{"compound": "short-circuited Mo(110)/wurtzite Al0.67Sc0.33N(0001)/Mo(110) capacitor", "system": "8 cation planes thick, ordered alloy with zigzag chains of the rarer cation, bcc Mo strained to fit the film, abrupt single-domain model, planes counted from the interface that the polarization points away from", "method": "r²SCAN+rVV10", "remark": "not checked against measurements", "mean cation Bader charge in cation plane 1 [e]": 2.18, "mean cation Bader charge in cation plane 2 [e]": 2.23, "mean cation Bader charge in cation plane 3 [e]": 2.23, "mean cation Bader charge in cation plane 4 [e]": 2.22, "mean cation Bader charge in cation plane 5 [e]": 2.23, "mean cation Bader charge in cation plane 6 [e]": 2.23}
{"compound": "SiO2 layer on Si(001)", "system": "Si dangling bond (backed by three Si, a model of the Pb1 centre) with added SH near the interface, Si side of interface 2, d = 0.7 Å", "method": "HISS", "remark": "one site in one model; the site was built around H, so may be tight; a lower structure may be missing; not checked against measurements", "binding energy (positive if bound) relative to a free SH radical (charge 0 before and after) [eV]": 2.76, "binding energy (positive if bound) relative to a free SH radical (Fermi level at the VBM of Si) [eV]": 2.76, "binding energy (positive if bound) relative to a free SH radical (Fermi level at mid-gap of Si) [eV]": 2.76, "binding energy (positive if bound) relative to a free SH radical (Fermi level at the CBM of Si) [eV]": 2.64}
{"compound": "Pd adatom on freestanding h-BN monolayer with a B vacancy, biaxially stretched by 2%", "system": "initial adsorption site, periodic layer of 71 atoms per supercell", "method": "r²SCAN+rVV10", "highest filled level relative to the vacuum (on the atom's side) [eV]": -4.66, "lowest empty level relative to the vacuum (on the atom's side) [eV]": -4.20}
{"compound": "non-crystalline TiO2 with 4.1 surface OH groups per square nanometer", "system": "MoF6 adsorbed, 1.46 nm² supercell", "method": "r²SCAN+rVV10", "remark": "one patch of a glass that a learned potential made", "shortest distance from the molecule's Mo to the surface's O [Å]": 2.06, "shortest distance from the molecule's F to the surface's Ti [Å]": 2.13, "shortest distance from the molecule's F to the surface's H [Å]": 2.12, "elongation of the molecule's most stretched Mo-F bond on adsorption [%]": 9, "net Bader charge of the adsorbed molecule [e]": -0.23}
{"compound": "the reaction Mo(CO)4* → Mo(CO)3* + CO* on Mo(111)", "method": "rev-vdW-DF2", "Mo-C distance in the transition state (breaking bond) [Å]": 2.78, "magnitude of the transition state's imaginary frequency (rigid slab) [cm-1]": 78, "net Bader charge on the adsorbate in the transition state [e]": -2.38, "zero-point correction to the forward barrier [eV]": -0.01}
{"compound": "interstitial O in amorphous In-Ga-Zn oxide (In:Ga:Zn = 2:1:1)", "system": "at a site where it rests at charge 0 as a peroxide ion, with O bonded to Zn at 2.06 Å, In at 2.18 Å, In at 2.40 Å, and O bonded to In at 2.16 Å, In at 2.19 Å, Zn at 2.28 Å", "method": "DD-PBE0", "remark": "a learned potential made the glass; not checked against measurements, and a related check on crystals missed; a single hole may be bound too weakly; one site in one model", "effective correlation energy U [eV]": -0.62}
{"compound": "niobium nitride NbN", "space_group": "Fm-3m", "system": "fully relaxed (001)[110] shear deformation", "method": "r2SCAN", "remark": "in r2SCAN the structure is unstable, or nearly so, even before it's strained", "volume change (at 17.5% shear strain) [%]": 0.1, "volume change (at 21% shear strain) [%]": 0.1, "volume change (at 24.5% shear strain) [%]": 0.1, "volume change (at 28% shear strain) [%]": 0.1, "volume change (at 31.5% shear strain) [%]": 0.1, "volume change (at 35% shear strain) [%]": 0.3}
{"compound": "gas-phase reaction [Zn(tBu)2]2 → 2 Zn(tBu)2", "method": "ωB97M-V//PBE0-D3(BJ)", "remark": "not checked against measurements; the dimer is a loose pair", "dissociation enthalpy at 298 K [kJ/mol]": 37.5, "Gibbs energy of reaction at 298 K and 1 bar [kJ/mol]": -24, "Gibbs energy of reaction at 500 K and 1 bar [kJ/mol]": -68, "Gibbs energy of reaction at 700 K and 1 bar [kJ/mol]": -113}
{"compound": "O atom loss from gaseous CuO2 to form CuO", "method": "ωB97M-V//ωB97X-D3(BJ)", "remark": "not checked against measurements; the double hybrid and the other functionals disagree; a ground state's spin is unsure", "bond dissociation energy at 0 K [eV]": 2.53}
{"compound": "bare TiN(100)", "system": "reaction NMe3 → C3H8N* + H* (by C-H scission, with the H going to the surface's N; NMe3 = trimethylamine), 1.16 nm² cell", "method": "r²SCAN+rVV10", "Bader charge of the reacting Ti atom at the transition state [e]": 1.89, "Bader charge of the reacting N atom at the transition state [e]": -1.72, "Bader charge of the reacting C atom at the transition state [e]": -0.07, "Bader charge of the reacting H atom at the transition state [e]": 0.35}
{"compound": "α-GaN", "system": "N(i)-Al(Ga) associate, charge 0, spin 1/2, about C1 symmetry, nucleus: Ga with 4 N at 1.89 to 1.94 Å, 2.78 Å from the atom with the most spin", "method": "DD-PBE0 on HSE06 geometries", "remark": "the isotropic part lacks core polarization", "isotropic ⁶⁹Ga hyperfine coupling a [MHz]": 90.1, "axial ⁶⁹Ga hyperfine coupling b (A∥ = a + 2b) [MHz]": 12.9}
{"compound": "electron-induced dipolar dissociation of gaseous BCl(OH)2 into Cl⁻ and B(OH)2⁺", "method": "ωB97M-V//ωB97X-D3(BJ)", "remark": "not checked against measurements", "thermochemical threshold energy at 0 K [eV]": 8.34}
{"compound": "*Ir(CH2CHCH2)(CO)3 + *O → *Ir(CH2CHCH2)(CO)2 + *CO2 on Ir(111)", "method": "optB88-vdW//rev-vdW-DF2", "remark": "this method puts whole depositions too far uphill; a bond is so stretched that an adsorbate may be little more than its pieces; a ligand is bound by another atom than usual", "reaction energy (each species adsorbed separately) [eV]": -0.06}
{"compound": "AlCl3 adsorbed on NH2/NH3-terminated AlN(0001), 3 NH2 and 1 NH3 per 4 top Al atoms", "system": "adsorbed without dissociation, 1.00/nm²", "method": "HSE06-D3//r²SCAN+rVV10", "remark": "not checked against measurements; the slab has an unscreened polarization field; counts from the monomer, though the vapour can be largely dimers", "adsorption energy (negative if bound) [eV]": -2.76}
{"compound": "surface reaction BHCl2_ads → BCl2_ads + H_ads on single-crystal Rh(111)", "method": "optB88-vdW//rev-vdW-DF2", "remark": "the same calculation in rev-vdW-DF2 missed its lab check", "activation barrier from the adsorbed reactant [eV]": 0.06, "energy of the transition state relative to the gas-phase reactant [eV]": -1.56}
{"compound": "rearranged form of bare β-Si3N4(0001), after replacing 2 N by 3 O at 4.0 places per nm²", "system": "reaction 2 N(surface) + 3/2 O2(g) → 3 O(surface) + N2(g), 1.50 nm² cell", "method": "RPBE//r²SCAN+rVV10", "remark": "not checked against measurements; a rebuilt layer, which a real surface needn't reach; its edge-sharing tetrahedra may be unusually reactive", "mean reaction energy (from zero up to this coverage) [eV]": -10.19}